Simulation summary

compound & system & method & remark & molecular adsorption energy (negative if bound) [eV] \\
\hline
pristine W(110) & (cyclopentadienyl)tris(dimethylamido)zirconium adsorbed on a full inhibitor layer of aniline (bound by aniline → C6H6N* + ½ H2; 2.0 per nm²), less one molecule per cell,, 1.48 nm² cell & r²SCAN+rVV10 & not checked against measurements & -1.66 \\
methylated a-SiO2 (SiOCH model) with 2.8 Si-CH3 and 1.4 OH per nm² & bis(cyclopentadienyl)dimethylhafnium adsorbed, 1.45 nm² cell & optB88-vdW//r²SCAN+rVV10 & not checked against measurements; one patch of a glass that a learned potential made; the slab may have a lower form & -0.93 \\
pristine Cu(100) & (dimethylamino)trimethylsilane adsorbed, 1.01 nm² cell & r²SCAN+rVV10 & - & -1.08 \\
amorphous HfO2 surface bearing 6.7 OH groups per nm² & dichlorobis(cyclopentadienyl)hafnium adsorbed on a full inhibitor layer of acetic acid (bound by AcOH + OH* → C2H3O2* + H2O; 6.7 per nm²), less one molecule per cell,, 1.19 nm² cell & r²SCAN+rVV10 & not checked against measurements; a better pose may have been missed; one patch of a glass that a learned potential made & -0.76 \\
hydroxylated m-ZrO2(-111) with 4.5 × 10¹⁴ bridging OH/cm² & HfCl4 adsorbed on a full inhibitor layer of bis(dimethylamino)dimethylsilane (bound by SiMe2(NMe2)2 + H* → SiC4H12N* + C2H7N; 2.3 per nm²), less one molecule per cell,, 1.33 nm² cell & HSE06-D3(BJ)//r²SCAN+rVV10 & not checked against measurements; includes a rearrangement of the surface & -3.61 \\
pristine Ru(0001) & tetrakis(dimethylamido)titanium adsorbed on a full inhibitor layer of butanethiol (bound by BuSH → C4H9S* + ½ H2; 5.7 per nm²), 1.57 nm² cell & r²SCAN+rVV10 & not checked against measurements & -0.62 \\
a-Si3N4 with 4.3 NH2/nm² and 4.3 NH/nm² & bis(ethylbenzene)molybdenum adsorbed on a full inhibitor layer of acetic acid (bound by AcOH + NH2* → C2H3O2* + NH3; 4.3 per nm²), less one molecule per cell,, 1.16 nm² cell & r²SCAN+rVV10 & not checked against measurements; one patch of a glass that a learned potential made; the slab has a lower form & -1.07 \\
wurtzite CoO(0001) with 5.7 bridging OH per nm² (a model of native cobalt oxide) & MoCl5 adsorbed on a full inhibitor layer of acetic acid (bound by AcOH + OH* → C2H3O2* + H2O; 5.7 per nm²), less one molecule per cell,, 1.40 nm² cell & optB88-vdW//r²SCAN+rVV10 & not checked against measurements; it binds more strongly between the inhibitors; this method nearly closes the oxide's gap & -1.51 \\
a-MoO3 with 4.1 OH/nm² (Mo native oxide model) & MoCl5 adsorbed on a full inhibitor layer of ethanol (bound by EtOH + OH* → C2H5O* + H2O; 3.4 per nm²), less one molecule per cell,, 1.46 nm² cell & r²SCAN+rVV10 & not checked against measurements; one patch of a glass that a learned potential made & -1.62 \\
clean TiN(100) & tetrakis(dimethylamido)molybdenum adsorbed on a full inhibitor layer of aniline (bound by aniline → C6H6N* + ½ H2; 4.5 per nm²), 1.78 nm² cell & r²SCAN+rVV10 & not checked against measurements; its electronic state is in doubt & -0.66 \\
bare Mo(110) & C6H6 adsorbed, 1.12 nm² cell & optB88-vdW//r²SCAN+rVV10 & not checked against measurements & -2.32 \\
amorphous Al2O3 surface bearing 7.2 OH groups per nm² & tricarbonyl(trimethylenemethane)ruthenium adsorbed on a full inhibitor layer of ethanol (bound by EtOH + OH* → C2H5O* + H2O; 5.4 per nm²), less one molecule per cell,, 1.11 nm² cell & ωB97M-V//r²SCAN+rVV10 & not checked against measurements; one patch of a glass that a learned potential made; the slab has a lower form & -0.79 \\
bare Co(0001) & butylphosphonic acid adsorbed, 1.47 nm² cell & RPBE//r²SCAN+rVV10 & not checked against measurements & 0.20 \\
amorphous InGaZnO4 surface bearing 6.9 OH groups per nm² & HfCl4 adsorbed on a full inhibitor layer of butanethiol (bound by BuSH + OH* → C4H9S* + H2O; 5.2 per nm²), less one molecule per cell,, 1.16 nm² cell & rev-vdW-DF2//r²SCAN+rVV10 & not checked against measurements; includes a rearrangement of the surface; one patch of a glass that a learned potential made; the slab has a lower form & -0.65 \\
bare NiAl(110) & HfCl4 adsorbed, 0.92 nm² cell & r²SCAN+rVV10 & not checked against measurements & -1.55 \\
NH2/H-terminated Si(100)-(2×1) (one of each per dimer, all NH2 on the same side of the dimer row) & aniline adsorbed, 1.18 nm² cell & rev-vdW-DF2//r²SCAN+rVV10 & not checked against measurements & -0.64 \\